Calculated properties

Crystal	System	Functional	Remark	log₁₀ of the first-order rate constant for reaction from the adsorbed state, in s⁻¹, at 100 °C	log₁₀ of the first-order rate constant for reaction from the adsorbed state, in s⁻¹, at 200 °C	log₁₀ of the first-order rate constant for reaction from the adsorbed state, in s⁻¹, at 300 °C	log₁₀ of the first-order rate constant for reaction from the adsorbed state, in s⁻¹, at 400 °C
bare Rh(111)	reaction N2H4 → NHNH2* + H* (dissociative adsorption), 0.99 nm² cell	transition-state theory on rev-vdW-DF2//r2SCAN+rVV10	r2SCAN+rVV10 missed its lab check on barriers; its electronic state is in doubt; r2SCAN+rVV10's magnetism here may be an artefact	4.4	6.2	7.4	8.2